Simulation summary

Task: estimate the r2SCAN result for heavily Al-doped Si3Ge (P-4m2) with 0.521% substitution on the Si sublattice (1.9×10²⁰ cm⁻³) (ordered alloy, charge-neutral dopants repeated periodically, Si_2Ge_2-coordinated site, cell at the pristine-host r2SCAN lattice, site symmetry mm2 (C2v)) (remark: not checked against measurements; another form is close in energy, and other methods may prefer it).
Answer: SOC-induced change in E_VBM − EF (undoped host, rigid-band approximation, same hole concentration) 0.035 eV